Simulation summary

Task: estimate the r2SCAN result for GaPO2S2 [P1].
Answer: 2p-projected electron count per O site in the occupied bands 4.9, normalized first moment of the occupied O 2p projected density of states about the VBM -4.33 eV, 3p-projected electron count per S site in the occupied bands 4.4 and normalized first moment of the occupied S 3p projected density of states about the VBM -2.17 eV

Q: What does r²SCAN+rVV10 give for Na3Tl4AgCl8 [R-3m]?
A: The 6s-projected electron count per Tl site in the occupied bands is 1.9, the normalized first moment of the occupied Tl 6s projected density of states about the VBM is -3.88 eV, the 6p-projected electron count per Tl site in the occupied bands is 0.8, the 4d-projected electron count per Ag site in the occupied bands is 9.9, the normalized first moment of the occupied Ag 4d projected density of states about the VBM is -1.80 eV and the 3p-projected electron count per Cl site in the occupied bands is 5.6.

Q: What does r²SCAN+rVV10 give for KMgRuCl6 [P312]?
A: The 3p-projected electron count per K site in the occupied bands is 6.0, the normalized first moment of the occupied K 3p projected density of states about the VBM is -12.86 eV, the 4d-projected electron count per Ru site in the occupied bands is 6.5, the normalized first moment of the occupied Ru 4d projected density of states about the VBM is -2.27 eV, the 3p-projected electron count per Cl site in the occupied bands is 5.5 and the normalized first moment of the occupied Cl 3p projected density of states about the VBM is -3.30 eV.

Task: estimate the r2SCAN result for Ca2Ga7Ge [P-4m2].
Answer: 4p-projected electron count per Ge site in the occupied bands 2.7 and Ge 4p-band center vs. E_F (occupied states) -3.93 eV